First-principles data

r-boron nitride in R3m, sheet, 4-layer stack by r2SCAN+rVV10 (remark: doubtful) => EA 1.45 eV [experiment: BN (cubic, F-43m): electron affinity -0.3 eV]
TlVC2 in R3m, (11-20) surface, 3.5 Å film by DFT (LDA) => EA 3.92 eV
InGaS2 in R3m, sheet, 1 layer by PBE+D3(BJ) (remark: doubtful) => EA 4.55 eV
Ga2Al2P3As in Cm, (010) surface, 9.8 Å film by WC => EA 3.87 eV
ordered GaSe0.5S0.5 in P3m1, sheet, 2-layer stack by RPBE+D3 => EA 3.64 eV
magnesium silicide (Mg2Si), (111) film, about 15 Å thick, with calcium in place of the outermost magnesium by DFT-PBEsol => EA 1.84 eV
Ba2SnPbO6, (100) film, about 9 Å thick, with S for the outermost O by DFT-PBEsol => EA 6.38 eV
HgNa2O2 in I4/mmm, (110) face, 9.8-Å-thick slab by PBE0@PBE => EA 2.33 eV
wurtzite cadmium telluride, (11-20) face, 9.2-Å-thick slab by SCAN => EA 3.65 eV [experiment: CdTe (cubic, F-43m): electron affinity 4.28 eV]
GaAl2P2As in P3m1, (11-20) face, 7.9-Å-thick slab by DFT-PBE => EA 4.20 eV
yttrium orthoaluminate (YAlO3) in Pnma, (100) face, 10.7-Å-thick slab by HSE06@PBE => EA 2.33 eV
BiPTa2O4S4 in Cm, sheet, 2-layer stack by DFT-HSE06 (remark: doubtful) => EA 3.67 eV
Mg3H2Cl4, (100) film, about 7 Å thick (on the ordered crystal's own axes) by DFT-PBEsol => EA 2.97 eV
silica (SiO2) in I-4, (110) face, 6.3-Å-thick slab by DFT (LDA) => EA 5.07 eV [experiment: SiO2 (amorphous): electron affinity 0.9 eV (300 K, approximate)]
1T-hafnium disulfide, sheet, 5-layer stack by PBE0@PBE => EA 4.56 eV
FeCeSi in P4/nmm, (100) face, 4.0-Å-thick slab by DFT-PBE => EA 3.05 eV
bismuth telluride (Bi2Te3) in R-3m, sheet, 2-layer stack by DFT-HSE06 => EA 4.32 eV [experiment: Bi2Te3 (R-3m): electron affinity 5.2 eV]
LiBC5 in Amm2, (010) face, 11.5-Å-thick slab by RPBE => EA 4.82 eV
HfSi4C5 in I-4, (100) face, 10.6-Å-thick slab by MS2 => EA 4.89 eV
rock-salt AgCl in Fm-3m, (001) surface, 5.4 Å film by r2SCAN+rVV10 => EA 4.19 eV [experiment: AgCl (Fm-3m): electron affinity 3 eV]
ZnTe, (10-10) film, about 11 Å thick, with O for the outermost Te by HSE06@PBE => EA 4.39 eV
monoclinic hafnium oxide, (010) face, 10.3-Å-thick slab by DFT-PBE (remark: doubtful: the cell's symmetry or starting geometry may have kept it from a lower structure) => EA 1.82 eV [experiment: HfO2 (phase not stated): electron affinity 2.5 eV]
VTaO5 in P2_1/m, (010) face, 5.6-Å-thick slab by vdW-DF-cx => EA 4.68 eV
MoW2S5Se in Cm, sheet, 2-layer stack by DFT-r2SCAN (remark: doubtful) => EA 4.34 eV